ZrTaSe2Te2 (P-3m1); LDA; near-Fermi-level density of states (DOS, window half-width ≈ 0.2 eV) 0.485 states/eV per atom